Within B2GP-PLYP-D3(BJ)//ωB97X-D3(BJ), the gas-phase dissociation LaEt2(NH2) → LaEt(NH2) + C2H5 (remark: not checked against measurements) is found to have a bond dissociation energy D_0 of 2.56 eV.
the gas-phase dissociation W(C2Me2)(CO)5 → W(CO)5 + MeC≡CMe (C2Me2: 2-butyne) was studied in B2GP-PLYP-D3(BJ)//ωB97X-D3(BJ) (remark: not checked against measurements), where its bond dissociation energy D_0 equals 1.44 eV.
the gas-phase dissociation Co(C2Me2)(CO)2(NO) → Co(C2Me2)(CO)(NO) + CO (C2Me2: 2-butyne) was studied in ωB97M-V//ωB97X-D3(BJ) (remark: not checked against measurements; spin-contaminated), where its bond dissociation energy D_0 equals 0.51 eV.
Within r2SCAN-D4//ωB97X-D3(BJ), the gas-phase dissociation NbCl5(NCMe) → NbCl4(NCMe) + Cl (NCMe: acetonitrile) (remark: not checked against measurements) is found to have a bond dissociation energy D_0 of 3.07 eV.
Within r2SCAN-D4//ωB97X-D3(BJ), the gas-phase dissociation CrCp(OH) → Cr(OH) + Cp (remark: not checked against measurements) is found to have a bond dissociation energy D_0 of 3.11 eV.
the loss of NCO from HfCl3(NCO) to give HfCl3 in the gas phase was studied in CCSD(T)//ωB97X-D3(BJ) (remark: not checked against measurements), where its bond dissociation energy D_0 equals 5.45 eV.
the gas-phase dissociation MnCp(CO)2(PH3) → MnCp(CO)2 + PH3 was studied in B2GP-PLYP-D3(BJ)//ωB97X-D3(BJ) (remark: not checked against measurements; the double hybrid and the other functionals disagree; a ground state's spin is unsure; spin-contaminated), where its bond dissociation energy D_0 equals 2.80 eV.
Within B2GP-PLYP-D3(BJ)//ωB97X-D3(BJ), the gas-phase dissociation Fe(CO)3(py) → Fe(CO)2(py) + CO (py: pyridine) (remark: not checked against measurements; spin-contaminated) is found to have a bond dissociation energy D_0 of 1.96 eV.
Within r2SCAN-D4//ωB97X-D3(BJ), the gas-phase dissociation Pt(CO)2(NMe3) → Pt(CO)2 + NMe3 (remark: not checked against measurements) is found to have a bond dissociation energy D_0 of 0.77 eV.
Within PBE0-D3(BJ)//ωB97X-D3(BJ), the gas-phase dissociation PdCp2 → PdCp + Cp (remark: not checked against measurements; a ground state's spin is unsure; a structure keeps a stray imaginary mode) is found to have a bond dissociation energy D_0 of 2.49 eV.
the gas-phase dissociation Co(vtms)(CO)(NO) → Co(CO)(NO) + SiMe3(vinyl) (vtms: vinyltrimethylsilane) was studied in r2SCAN-D4//ωB97X-D3(BJ) (remark: not checked against measurements), where its bond dissociation energy D_0 equals 1.96 eV.
Within CCSD(T)//ωB97X-D3(BJ), the gas-phase dissociation CuCl(PMe3) → CuCl + PMe3 (remark: not checked against measurements) is found to have a bond dissociation energy D_0 of 2.46 eV.
the gas-phase dissociation NbCl5(SMe2) → NbCl5 + Me2S was studied in r2SCAN-D4//ωB97X-D3(BJ) (remark: not checked against measurements), where its bond dissociation energy D_0 equals 0.83 eV.
the gas-phase dissociation PdCp(allyl) → PdCp + allyl was studied in CCSD(T)//ωB97X-D3(BJ) (remark: not checked against measurements; a structure keeps a stray imaginary mode), where its bond dissociation energy D_0 equals 3.31 eV.
the loss of NiPr2 from SbCl2(NiPr2) to give SbCl2 in the gas phase was studied in r2SCAN-D4//ωB97X-D3(BJ) (remark: not checked against measurements), where its bond dissociation energy D_0 equals 2.16 eV.
Within CCSD(T)//ωB97X-D3(BJ), the gas-phase dissociation HfCp(OH)2 → Hf(OH)2 + Cp (remark: not checked against measurements) is found to have a bond dissociation energy D_0 of 4.12 eV.
Within CCSD(T)//ωB97X-D3(BJ), the gas-phase dissociation Mg(EtCp)(NH2) → Mg(EtCp) + NH2 (remark: not checked against measurements) is found to have a bond dissociation energy D_0 of 3.60 eV.
Within ωB97M-V//ωB97X-D3(BJ), the gas-phase dissociation CoCp(CO)(NCMe) → CoCp(CO) + MeCN (NCMe: acetonitrile) (remark: not checked against measurements; a ground state's spin is unsure) is found to have a bond dissociation energy D_0 of 0.36 eV.
Within CCSD(T)//ωB97X-D3(BJ), the gas-phase dissociation Si(OH)(OEt)2 → Si(OH)(OEt) + OEt (remark: not checked against measurements; a structure keeps a stray imaginary mode) is found to have a bond dissociation energy D_0 of 2.84 eV.
Within ωB97M-V//ωB97X-D3(BJ), gas-phase homolytic dissociation of ScCl3(py) into ScCl2(py) and an Cl atom (py: pyridine) (remark: not checked against measurements) is found to have a bond dissociation energy D_0 of 5.20 eV.
Within r2SCAN-D4//ωB97X-D3(BJ), the gas-phase dissociation CrO2(NMe2)2 → CrO2(NMe2) + NMe2 (remark: not checked against measurements; the double hybrid and the other functionals disagree) is found to have a bond dissociation energy D_0 of 2.57 eV.
the gas-phase dissociation SiMe2(OEt)2 → SiMe2(OEt) + OEt was studied in CCSD(T)//ωB97X-D3(BJ) (remark: not checked against measurements; a structure keeps a stray imaginary mode), where its bond dissociation energy D_0 equals 5.27 eV.
Within ωB97M-V//ωB97X-D3(BJ), the gas-phase dissociation Hf(OMe)4(OMe2) → Hf(OMe)4 + Me2O (remark: not checked against measurements) is found to have a bond dissociation energy D_0 of 0.50 eV.
Within PBE0-D3(BJ)//ωB97X-D3(BJ), the gas-phase dissociation NbF4(NHtBu) → NbF4 + NHtBu (remark: not checked against measurements) is found to have a bond dissociation energy D_0 of 3.23 eV.
Within CCSD(T)//ωB97X-D3(BJ), the gas-phase dissociation PPhCl2 → PPhCl + Cl (remark: not checked against measurements) is found to have a bond dissociation energy D_0 of 3.24 eV.
Within PBE0-D3(BJ)//ωB97X-D3(BJ), the gas-phase dissociation TeCl(OSiMe3) → TeCl + OSiMe3 (remark: not checked against measurements) is found to have a bond dissociation energy D_0 of 2.74 eV.
the gas-phase dissociation Mg(SiMe3)Cl → Mg(SiMe3) + Cl was studied in r2SCAN-D4//ωB97X-D3(BJ) (remark: not checked against measurements), where its bond dissociation energy D_0 equals 4.83 eV.
the gas-phase dissociation MnEt(CO)5 → Mn(CO)5 + C2H5 was studied in ωB97M-V//ωB97X-D3(BJ) (remark: not checked against measurements), where its bond dissociation energy D_0 equals 1.82 eV.
Within ωB97M-V//ωB97X-D3(BJ), the gas-phase dissociation Mg(OH)(hfac) → Mg(OH) + hfac (hfac: hexafluoroacetylacetonato) (remark: not checked against measurements) is found to have a bond dissociation energy D_0 of 5.41 eV.
Within CCSD(T)//ωB97X-D3(BJ), cleavage of the Hf(GeH3)Cl2–Cl bond in gas-phase Hf(GeH3)Cl3 (remark: not checked against measurements) is found to have a bond dissociation energy D_0 of 5.40 eV.
the gas-phase dissociation WO2(NEt2)2 → WO2(NEt2) + NEt2 was studied in r2SCAN-D4//ωB97X-D3(BJ) (remark: not checked against measurements), where its bond dissociation energy D_0 equals 3.72 eV.
Within CCSD(T)//ωB97X-D3(BJ), the gas-phase dissociation Ag(MeCp) → Ag + MeCp (remark: not checked against measurements) is found to have a bond dissociation energy D_0 of 1.51 eV.